First-principles data

tetragonal GeMg2P4Pb (space group #82)
functional: derived from AMSET without the carriers' screening of phonons (r2SCAN's bands fitted to HSE06's, with spin-orbit coupling), and from the phonons' Boltzmann equation (r2SCAN)
n-type zT_max at 900 K with κ_lat extrapolated from 300 K: 0.323

monoclinic O4TeZn (space group #13)
functional: derived from AMSET without the carriers' screening of phonons (r2SCAN's bands fitted to HSE06's, with spin-orbit coupling), and from the phonons' Boltzmann equation (r2SCAN)
n-type zT_max at 900 K with κ_lat extrapolated from 300 K: 0.102

PbIn2S4 (space group Pnma)
functional: derived from AMSET without the carriers' screening of phonons (r2SCAN's bands fitted to HSE06's, with spin-orbit coupling), and from the phonons' Boltzmann equation (r2SCAN+rVV10)
n-type zT_max at 900 K with κ_lat extrapolated from 300 K: 0.646

rhombohedral MgSeTeZn (space group #160)
functional: derived from AMSET without the carriers' screening of phonons (r2SCAN's bands fitted to HSE06's, with spin-orbit coupling), and from the phonons' Boltzmann equation (r2SCAN)
n-type zT_max at 900 K with κ_lat extrapolated from 300 K: 0.113

rhombohedral CdGaPS (space group #160)
functional: derived from AMSET without the carriers' screening of phonons (r2SCAN's bands fitted to HSE06's, with spin-orbit coupling), and from the phonons' Boltzmann equation (r2SCAN+rVV10)
n-type zT_max at 900 K with κ_lat extrapolated from 300 K: 0.129

trigonal SeTeW (space group #164)
functional: derived from AMSET without the carriers' screening of phonons (r2SCAN's bands fitted to HSE06's, with spin-orbit coupling), and from the phonons' Boltzmann equation (r2SCAN+rVV10)
n-type zT_max at 900 K with κ_lat extrapolated from 300 K: 0.82

Cu2Al2TeS3 (space group C2)
functional: derived from AMSET without the carriers' screening of phonons (r2SCAN's bands fitted to HSE06's, with spin-orbit coupling), and from the phonons' Boltzmann equation (r2SCAN)
n-type zT_max at 900 K with κ_lat extrapolated from 300 K: 0.407

trigonal BaBi2O6 (space group #162)
functional: derived from AMSET without the carriers' screening of phonons (r2SCAN's bands fitted to HSE06's, with spin-orbit coupling), and from the phonons' Boltzmann equation (r2SCAN+rVV10)
n-type zT_max at 900 K with κ_lat extrapolated from 300 K: 0.111

mercury indium sulfide thiospinel
functional: derived from AMSET without the carriers' screening of phonons (r2SCAN's bands fitted to HSE06's, with spin-orbit coupling), and from the phonons' Boltzmann equation (r2SCAN+rVV10)
n-type zT_max at 900 K with κ_lat extrapolated from 300 K: 0.382

rhombohedral HgS2Zn (space group #160)
functional: derived from AMSET without the carriers' screening of phonons (r2SCAN's bands fitted to HSE06's, with spin-orbit coupling), and from the phonons' Boltzmann equation (r2SCAN+rVV10)
n-type zT_max at 900 K with κ_lat extrapolated from 300 K: 0.57

Cs2SiSe3 (space group C2/m)
functional: derived from AMSET without the carriers' screening of phonons (r2SCAN's bands fitted to HSE06's, with spin-orbit coupling), and from the phonons' Boltzmann equation (r2SCAN+rVV10)
n-type zT_max at 900 K with κ_lat extrapolated from 300 K: 0.274

trigonal N2SrZn2 (space group #164)
functional: derived from AMSET without the carriers' screening of phonons (r2SCAN's bands fitted to HSE06's, with spin-orbit coupling), and from the phonons' Boltzmann equation (r2SCAN)
n-type zT_max at 900 K with κ_lat extrapolated from 300 K: 0.119

monoclinic Bi2O2Pb2S3 (space group #12)
functional: derived from AMSET without the carriers' screening of phonons (r2SCAN's bands fitted to HSE06's, with spin-orbit coupling), and from the phonons' Boltzmann equation (r2SCAN+rVV10)
n-type zT_max at 900 K with κ_lat extrapolated from 300 K: 0.797